Computed values

Formula; Symmetry; Method; Remark; Formation energy [eV/atom]
Th4As3PTe4; I-42m; SevenNet-l3i5 (machine-learned potential); -; -1.2
Ga₃AsBi₂; Imm2, No. 44; DFT-PBE; doubtful: it includes the strain energy of another functional's geometry; -0.1